Calculated properties

HfVTiN3 (P3m1, no. 156) | DFT-r2SCAN | mean density of states in a window of roughly ±0.4 eV centred on EF: 0.490 states/eV per atom
Ti3NbSi8 (Amm2, no. 38) | BLYP | mean density of states in a window of roughly ±0.4 eV centred on EF: 0.393 states/eV per atom
lanthanum monoantimonide (LaSb) (I4/mmm, no. 139), at the lattice parameters of NdSb | DFT-r2SCAN | mean density of states in a window of roughly ±0.4 eV centred on EF: 0.134 states/eV per atom
Ca3FeN3 (P63/m), +1% biaxial strain in the (0001) plane, other dimensions held | DFT-r2SCAN | mean density of states in a window of roughly ±0.4 eV centred on EF: 0.222 states/eV per atom | highest spin moment of any atom: 2.070 Bohr magnetons
Sn2GeSiTe8 (Pmmm) | DFT-PBE | mean density of states in a window of roughly ±0.4 eV centred on EF: 0.825 states/eV per atom
Mn2OS (R-3m, no. 166), treated as non-magnetic | LDA (VWN) | mean density of states in a window of roughly ±0.4 eV centred on EF: 1.175 states/eV per atom
TiSnSe4 (Imma, no. 74) | MS2 | mean density of states in a window of roughly ±0.4 eV centred on EF: 0.243 states/eV per atom
CuSO4 (Pmn21) | PW91 | mean density of states in a window of roughly ±0.4 eV centred on EF: 0.367 states/eV per atom
FeSe (Cmme), +3% uniaxial strain along [010], other dimensions held | rev-vdW-DF2 | mean density of states in a window of roughly ±0.4 eV centred on EF: 0.644 states/eV per atom | highest spin moment of any atom: 1.468 Bohr magnetons | elastic strain energy: 6.403 meV atom⁻¹ | stress along the uniaxial loading direction (positive for tension): 3.652 GPa
MgRh6P4 (P-6m2, no. 187), +1% (0001) biaxial strain | DFT (LDA) | mean density of states in a window of roughly ±0.4 eV centred on EF: 0.455 states/eV per atom
Y3In2BN6 (P4mm, no. 99) | BLYP (remark: doubtful) | mean density of states in a window of roughly ±0.4 eV centred on EF: 0.163 states/eV per atom
Hf4AlN3 (P63/mmc, no. 194), +1.5% (0001) biaxial strain | DFT-r2SCAN | mean density of states in a window of roughly ±0.4 eV centred on EF: 0.236 states/eV per atom
Ga6SbBi5 (Cm, no. 8) | rev-vdW-DF2 (remark: doubtful) | mean density of states in a window of roughly ±0.4 eV centred on EF: 0.104 states/eV per atom
CaMgCo2Al8 (Cmmm) | DFT-PBE | mean density of states in a window of roughly ±0.4 eV centred on EF: 0.294 states/eV per atom
Zr3VO8 (Pm-3m), at 4 GPa | DFT (LDA) | mean density of states in a window of roughly ±0.4 eV centred on EF: 0.212 states/eV per atom | spin polarization around the Fermi energy: 99.44 % | highest spin moment of any atom: 1.019 Bohr magnetons
Ru2IrPdSi8 (R3m, no. 160), at 6 GPa | DFT-PBEsol | mean density of states in a window of roughly ±0.4 eV centred on EF: 0.358 states/eV per atom
Pt7Si4 (P-6m2, no. 187) | rSCAN | mean density of states in a window of roughly ±0.4 eV centred on EF: 0.358 states/eV per atom
Fe7Pt8Ni (Cmmm, no. 65), at 8 GPa | LDA (VWN) | mean density of states in a window of roughly ±0.4 eV centred on EF: 0.975 states/eV per atom | spin polarization around the Fermi energy: -21.82 % | highest spin moment of any atom: 2.799 Bohr magnetons
Co2Ni2SiGe (Pm, no. 6), uniaxially strained by +0.75% along [001] | DFT-PBEsol | mean density of states in a window of roughly ±0.4 eV centred on EF: 0.752 states/eV per atom | elastic strain energy: 0.452 meV atom⁻¹ | stress along the uniaxial loading direction (positive for tension): 1.690 GPa
WTi3O8 (C2/m, no. 12), +2.25% (010) biaxial strain | DFT (LDA) | mean density of states in a window of roughly ±0.4 eV centred on EF: 0.455 states/eV per atom | highest spin moment of any atom: 0.000 Bohr magnetons
TaMo3S8 (P-6m2, no. 187) | revTPSS | mean density of states in a window of roughly ±0.4 eV centred on EF: 0.170 states/eV per atom
Co4Ni4Ge3Si5 (Pm, no. 6) | DFT-r2SCAN | mean density of states in a window of roughly ±0.4 eV centred on EF: 0.344 states/eV per atom
HfMoSe4 (P-3m1, no. 164) | vdW-DF-C09 | mean density of states in a window of roughly ±0.4 eV centred on EF: 0.191 states/eV per atom
WTiSi2 (Pm, no. 6), uniaxially strained by +1.6% along [100] | DFT-PBE | mean density of states in a window of roughly ±0.4 eV centred on EF: 0.561 states/eV per atom
Mo3ReS8 (Pmm2), +0.5% uniaxial strain along [100] | optB88-vdW | mean density of states in a window of roughly ±0.4 eV centred on EF: 0.245 states/eV per atom
PbRu3O8 (C2/m) | DFT-PBE | mean density of states in a window of roughly ±0.4 eV centred on EF: 0.595 states/eV per atom
TaSn3Se8 (P2/m, no. 10), -1% (010) biaxial strain | PBE+D3(BJ) | mean density of states in a window of roughly ±0.4 eV centred on EF: 0.245 states/eV per atom | elastic strain energy: 1.308 meV atom⁻¹ | average in-plane stress (tensile positive): -0.834 GPa
Ni2CuPb (P3m1, no. 156) | revPBE | mean density of states in a window of roughly ±0.4 eV centred on EF: 0.666 states/eV per atom
FePt2Ni9 (P4/mmm), +2% uniaxial strain along [001] | DFT-r2SCAN | mean density of states in a window of roughly ±0.4 eV centred on EF: 1.019 states/eV per atom | spin polarization around the Fermi energy: -66.49 % | highest spin moment of any atom: 3.357 Bohr magnetons
CrN (I4/mmm) | DFT (LDA) (remark: doubtful) | mean density of states in a window of roughly ±0.4 eV centred on EF: 0.727 states/eV per atom
CoFe2O4 (Fd-3m), at 5 GPa | revTPSS | mean density of states in a window of roughly ±0.4 eV centred on EF: 0.569 states/eV per atom | spin polarization around the Fermi energy: -96.85 % | highest spin moment of any atom: 2.357 Bohr magnetons
BaHfNi4Al6 (P6/mmm, no. 191), uniaxially strained by -3% along [1-100] | LDA (VWN) | mean density of states in a window of roughly ±0.4 eV centred on EF: 0.557 states/eV per atom